Simulation summary

r2SCAN run on amorphous In-Ga-Zn oxide (In:Ga:Zn = 2:1:1), O atom (bonded to 1 In, 2 Ga and 1 Zn at 1.88 to 2.48 Å), defect-free, quenched sample 6 (remark: such values missed their lab check; a learned potential made the glass) finished: quadrupole coupling C_Q of ¹⁷O = 2.74 MHz, field-gradient asymmetry η = 0.33